According to r2SCAN molecular dynamics, one impact of a neutral 15 eV Ar atom on single-layer MoS2 nanosheet (incident along the normal, aimed at a point 0.1 Å from the highest Mo atom, on a line that passes 1.77 Å from S at the top and 1.80 Å from S at the top, slab at 0 K) (remark: not checked against measurements; one trajectory, not a mean) has a number of unhealed bond breaks in the slab of 0.00.